First-principles data

We ran r2SCAN meta-GGA on K2ZnH4 (space group Pnma) and found that its average Bader charge of K is 0.82 e, its average Bader charge of Zn is 0.58 e and its average Bader charge of H is -0.55 e. We ran r2SCAN meta-GGA on PtAg$_5$ (space group P$\bar{6}$2m) and found that its V/N is 16.9 Å³ per atom.